{"formula": "potassium hexafluorogermanate", "sg": "P-3m1, trigonal", "xc": "r2SCAN meta-GGA", "bulk modulus [GPa]": 34}
{"formula": "barium iron oxide Ba₃Fe₂O₈", "sg": "C2/m, monoclinic", "xc": "r2SCAN+U", "net magnetic moment [μB/atom]": 0.00}
{"formula": "C₈Ge₂W₂Zr₇", "sg": "P6₃/mmc, hexagonal", "xc": "DFT-LDA", "shear modulus [GPa]": 129, "Young's modulus [GPa]": 326}
{"formula": "CSe₂Ta₂", "sg": "P-3m1, trigonal", "xc": "r2SCAN meta-GGA", "bulk modulus [GPa]": 53}
{"formula": "strontium iridium oxide SrIrO₃", "sg": "Cmmm, orthorhombic", "xc": "r2SCAN meta-GGA", "shear modulus [GPa]": 58.1, "Young's modulus [GPa]": 156}
{"formula": "O₁₀P₂TiW", "sg": "P2₁, monoclinic", "xc": "r2SCAN+U", "computed band gap [eV]": 0.93}
{"formula": "Bi₃C₇Cs", "sg": "Pc, monoclinic", "xc": "r2SCAN+rVV10", "volume [Å³/atom]": 21.4}
{"formula": "VS", "sg": "P63/mmc", "case": "(10-10) surface", "xc": "r2SCAN meta-GGA", "ionization energy [eV]": 4.92}
{"formula": "Ag₂Al₆Au₂Cu₆Ni₃(001) slab", "sg": "I4/mmm, tetragonal", "case": "slab: large", "xc": "r2SCAN meta-GGA", "adsorption energy of O by r2SCAN [eV]": 1.63}
{"formula": "TiTaOs2", "sg": "Fm-3m", "case": "(331) surface", "xc": "r2SCAN meta-GGA", "work function [eV]": 4.24}
{"formula": "lead aluminate", "sg": "Ama2, orthorhombic", "xc": "r2SCAN meta-GGA", "computed band gap [eV]": 4.17}
{"formula": "CdSSeZn", "sg": "Pca2₁, orthorhombic", "xc": "DD-r2SCANH with spin-orbit coupling", "excess of the least direct gap over the band gap by DD-r2SCANH [eV]": 0.00}